DFT results

Within r2SCAN, substitutional Sb on the Te site (site 1 of 2) in monoclinic Cd4HgS3Te2 (Cm, #8) (1-in-6 replacement) is found to have a computed occupied-unoccupied gap of 0.000 eV.

monoclinic MnNiS4 (C2/m, #12) was studied in vdW-DF-cx, where its magnetization M equals 0.40 Bohr magnetons per atom.

Within r²SCAN+D3(BJ), substitutional N on the Se site in monoclinic Bi3SeS3 (P21/m, #11) (1-in-4 replacement) is found to have an electronic DOS in a window of about ±0.4 eV centered on the Fermi energy of 0.160 states/eV per atom.

A neutral Si vacancy (next to 8 Si, 2 Ti, 1 V and 1 Zr) in ZrTi2VSi8 (Amm2) (36-atom cell) was studied in r2SCAN, where its avg. 1NN radial relaxation around the defect (+ outward, − inward) equals -0.049 angstrom and its displacement d_max of the most displaced host atom equals 0.280 angstrom.

rhombohedral Hf3FeCo8 (R3m, #160) was studied in PBEsol, where its electronic DOS in a window of about ±0.4 eV centered on the Fermi energy equals 1.291 states/eV per atom, its spin polarisation near the Fermi level equals -42.87 % and its largest atomic spin magnetic moment equals 2.703 μB.

Within SevenNet-0 (machine-learned potential), monoclinic Pb2SeO4F2 (C2/c, #15) is found to have a mean atomic volume of 15.9 Å3/atom.

Within r2SCAN, rhombohedral SrCaNCl (11-20) (R3m, #160) (3.7 Å slab) is found to have an ionization energy of 2.55 eV.

monoclinic Ca6O5F (010) (C2/m, #12) (10.1 Å slab) was studied in HSE06, where its workfunction equals 3.04 eV.

Within r2SCAN, monoclinic Pd2Au3Sn2 (100) (C2/m, #12) (9.2 Å slab) is found to have a workfunction of 4.58 eV.

Within r²SCAN+rVV10, orthorhombic MgNiSi (Pnma, #62) is found to have a mean atomic volume of 14.0 Å3/atom.

B19 TiPd (100) (9.1 Å slab) was studied in r2SCAN, where its workfunction equals 4.19 eV.

hexagonal YNi2Zn3 (P6/mmm, #191) was studied in PBEsol, where its electronic DOS in a window of about ±0.4 eV centered on the Fermi energy equals 0.594 states/eV per atom.